Simulation summary

WC predicts that LaPt2Zn3 [No. 191] (fixed SrPt2Zn3 cell) has a DOS near EF (about ±0.2 eV) of 0.499 states/eV per atom.
DFT-PBEsol gives PdNi3Si4 [No. 38] (ε_biax = +1% in the (100) plane) a DOS near EF (about ±0.2 eV) of 0.281 states/eV per atom, a strain energy of 1.530 meV atom⁻¹ and an avg. in-plane stress (+ = tension) of 1.852 GPa.
DFT (LDA) predicts that TaN2F4 [P-1] has a DOS near EF (about ±0.2 eV) of 0.662 states/eV per atom.
DFT (LDA) gives TiCu2Al [Fm-3m] (-0.8% biaxial strain in the (001) plane) a DOS near EF (about ±0.2 eV) of 0.404 states/eV per atom, a mean Fermi speed of 5.130 10⁵ m/s, a strain energy of 0.530 meV atom⁻¹ and an avg. in-plane stress (+ = tension) of -0.986 GPa.
MS2 gives Y2SiSe [P4/mmm] (on the lattice of Sc2SiSe) a DOS near EF (about ±0.2 eV) of 0.188 states/eV per atom and a mean Fermi speed of 6.160 10⁵ m/s.
DFT-HSE06 predicts that SrAu5 [P6/mmm] (on the lattice of SrPt5) has a DOS near EF (about ±0.2 eV) of 0.306 states/eV per atom.
DFT-r2SCAN gives Ni3Sn [No. 194] (uniaxial strain ∥ [1-100]: +2.4%, transverse dimensions constant) a DOS near EF (about ±0.2 eV) of 0.603 states/eV per atom, a strain energy of 6.352 meV atom⁻¹ and a uniaxial stress σ (positive in tension) of 6.476 GPa.
PBEsol+SOC predicts that CrO [No. 131] (remark: not the ground state) has a DOS near EF (about ±0.2 eV) of 0.615 states/eV per atom, a highest spin magnetic moment among all atomic sites of 2.868 Bohr magnetons and a largest single-atom μ_orb (magnitude) of 0.024 Bohr magnetons.
DFT-r2SCAN predicts that AgCu8 [I4/mmm] (+1.6% biaxial strain in the (001) plane) (remark: doubtful: the k-mesh, or the interpolation on it, may be too coarse) has a DOS near EF (about ±0.2 eV) of 0.284 states/eV per atom.
DFT-r2SCAN gives LaPt4Pd [P-6m2] a DOS near EF (about ±0.2 eV) of 0.682 states/eV per atom, a Drude ħω_p (rms average over x, y and z) of 4.504 eV, an ab-plane unscreened plasma frequency of 4.055 eV, a c-axis Drude plasma frequency of 5.287 eV, a direction-averaged resistivity scaling figure of merit (ρ0λ) of 12.43 10⁻¹⁶ Ω m² and a ρλ figure of merit for basal-plane transport of 16.19 10⁻¹⁶ Ω m².
TASK predicts that AgSiF6 [No. 2] has a DOS near EF (about ±0.2 eV) of 0.678 states/eV per atom.
DFT-PBEsol predicts that Au2Al [No. 140] (remark: doubtful) has a DOS near EF (about ±0.2 eV) of 0.213 states/eV per atom.